Calculated properties

trigonal Zn6S3Se2Te (space group P3m1, No. 156) / MACE-MPA-0 (machine-learned potential) (remark: without LO-TO splitting) / highest Γ-point phonon frequency: 299 cm-1
trigonal tantalum niobium vanadium carbide (TaNbV2C2) (space group P3m1, No. 156) / DFT-HSE06 (remark: doubtful: it includes the strain energy of another functional's geometry) / ΔH_f: -0.62 eV/atom
rhombohedral cadmium mercury zinc sulfide (CdHg3ZnS5) (space group R3m, No. 160), under 2 GPa / DFT (LDA) / volume per atom: 22.8 A^3/atom
tetragonal intermetallic Rh6CuNiAl4 (space group I4/mmm, No. 139), -2.25% (100) biaxial strain / DFT-r2SCAN / unit cell dimension c: 17.31 Å / calculated density: 9.290 g/cm3 / ⟨d_NN⟩: 2.492 Å / shortest Cu nearest-neighbour distance: 2.508 Å / longest Cu bond length in the first coordination shell: 2.960 Å / relative change in the (100) interplanar spacing: 1.668 %
Al4PN2Sb (space group P-4m2) / DFT-PBEsol / frequency of the lowest Γ-point optical mode (negative values denote imaginary frequencies): 74.76 cm-1
rhombohedral indium aluminum nitride (InAl6N7) (space group R3m, No. 160), +1% strain applied along the [0001] axis / DFT-PBEsol / volume per atom: 11.2 A^3/atom
orthorhombic Al3Ga2PAs4 (space group Imm2, No. 44) / DFT-HSE06 / theoretical E_gap: 2.05 eV
rhombohedral InGa4PAs4 (space group R3m, No. 160) / PET-OMAD-S+D3(BJ) (machine-learned potential) (remark: without LO-TO splitting) / highest Γ-point phonon frequency: 360 cm-1